HfZrO$_4$ (HZO) (space group #65), K interstitial defect (K$_{i}$), using elemental reference phases for the atomic chemical potentials
functional: rev-vdW-DF2 with HSE06 band edges
remark: a lower state may be missing; not checked against measurements
formation energy ΔE$_f$ with the Fermi level at the center of the bandgap: 3.23 eV
stable charge state q at midgap E$_F$: 1 e

a shorted capacitor of polar (Pca21) Hf0.5Zr0.5O2 (001) between Ta-ended TaN(111) electrodes, 8 cation planes thick, ordered alloy, rock-salt TaN strained to fit the film, abrupt single-domain model, polarization counted from cubic fluorite, with 1/2 F added for each outermost cation at its top interface, polarized away from the top interface, at the interface that the polarization points away from
functional: r2SCAN+rVV10
remark: not checked against measurements; an electrode reconstructed; the film reconstructed here
d(outermost film cations–first electrode plane): 2.97 Å
buckling of the first electrode layer: 0.21 Å
net Bader charge on the half of the electrode adjacent to the interface: 6.06 e/nm²
average atoms-in-molecules (AIM) charge q(F) of the film's outermost fluorine: -0.81 e
average atoms-in-molecules (AIM) charge q(O) of the film's outermost oxygen: -1.34 e
furthest extent of the film's fluorine beyond its last cation layer towards the electrode: 1.44 Å

alpha-Ga2O3 (space group R-3c), interstitial Pt
functional: HSE06
remark: a lower state may be missing; a further charge may be stable; this method missed its lab check
lowest stable defect charge state: 0.00 e

amorphous indium gallium zinc oxide with an atomic ratio of In:Ga:Zn = 3:1:1, In atom (neighbours O at 2.13, 2.13, 2.20, 2.30 and 2.40 Å; H at 1.86 Å; nearest metal Ga at 2.93 Å; 1.86 Å from the defect) at an O vacancy with one H 2.8 Å away (charge -1; as H on metal; the missing O was bonded to 3 In; the metals nearest to the vacant site are In at 1.6 Å, In at 1.8 Å, In at 2.3 Å, In at 3.2 Å and Ga at 3.6 Å)
functional: r2SCAN ΔSCF
remark: not checked against measurements; a learned potential made the glass; it may ionize in a larger cell; metals trap two of the electrons, and in HSE06 such forms are almost never as stable as charge +1; without the cell's charged background, about 0.2 eV higher per unit of positive charge
In 3d core-level binding energy shift relative to the In average in the defect-free film: 0.11 eV

clean rutile TiO$_2$(110) slab, ordered monolayer of the phosphonic acid C11H23O3P (R-PO(OH)2 → RPO3H* + H*, R = undec-10-enyl, H* on a surface anion), molecules packed at 2.61 per nm², 1 to a cell
functional: rev-vdW-DF2
remark: this kind of calculation missed its lab check; sensitive to the slab's thickness; such changes were mostly too negative
ΔWF upon coating (vacuum-level offset, band bending not included): -1.02 eV

a-SiOCN (11 at.% H, Si$_{40}$O$_{40}$N$_{18}$C$_{10}$H$_{14}$ supercell), reaction Si-N + HBr → Si-Br + H-N of one molecule with one Si-N bond, one representative 1.73 Å bond, attacked Si coordinated by 3 O and 1 N, leaving N by 3 Si at 115° and 122° to that bond
functional: r2SCAN+rVV10
remark: the glass is a bond-switching model; the highest of 2 saddles
calculated Γ-point band gap of the cell at the transition state: 4.79 eV

CH3CCH adsorbed on Al/Cu-terminated θ-CuAl2(101)
functional: rev-vdW-DF2
remark: this method missed its lab check
binding energy to the surface (negative if bound): -1.93 eV
formation energy relative to CH$_4$(g) and H$_2$(g): 2.91 eV

Ge(100)-(2×1), with one H on each dimer atom, after replacing 1.6 H per nm² by Br, removal of one surface atom as GeBr2(g), 1.28 nm² cell
functional: RPBE//r2SCAN+rVV10
remark: not checked against measurements; an upper bound
energy of removal at the most favourable site found, using surface ligands where any are needed: 3.26 eV

bare amorphous InGaZnO4, etch step F2(g) → F (on 1 O) + F (on 2 Zn) (F2 breaking its F-F bond), 1.16 nm² cell
functional: RPBE//r2SCAN+rVV10
remark: not checked against measurements; one patch of a glass that a learned potential made
reactant adsorption energy (negative if bound): 0.25 eV

Ta2C (space group P-3m1), interstitial In
functional: PBEsol on r2SCAN geometries
remark: not checked against measurements; it pushes an atom of C off its site
solution energy of In relative to bulk In: 8.32 eV

Ga-Zn-O in the amorphous phase (Ga:Zn at. ratio 2:1), O atom (bonded to 2 Ga and 1 Zn at 1.82 to 1.96 Å), defect-free, melt-quenched sample 6
functional: LAK on r2SCAN geometries
remark: such values missed their lab check; a learned potential made the glass
C_Q(¹⁷O): 5.49 MHz

In-Zn-O in the amorphous phase (In:Zn at. ratio 1:3), In atom (bonded to 5 O; 3.82 Å from the defect) at an O vacancy holding one H (charge +1; as H on metal; the missing O was bonded to 4 Zn; nearest metals Zn at 1.9 Å, Zn at 2.0 Å, Zn at 2.0 Å, Zn at 3.0 Å and Zn at 3.5 Å)
functional: r2SCAN
remark: not checked against measurements; a learned potential made the glass; without the cell's charged background, about 0.2 eV higher per unit of positive charge; with the core hole its sign may differ
initial-state In 1s core-level binding energy shift relative to the In average in the defect-free film: -0.17 eV
initial-state contribution to the In 1s binding energy shift, referenced to the same atom with no defect present: -0.04 eV